Calculated properties

| Compound | Symmetry | Method | Remark | Heat of formation [eV per atom] |
|---|---|---|---|---|
| ScGaAlN3 | #156 | MACE-MPA-0 (machine-learned potential) | - | -1.16 |
| In6Ga6AsP2Sb9 | #1 | DFT (LDA) | doubtful: it includes the strain energy of another functional's geometry | -0.13 |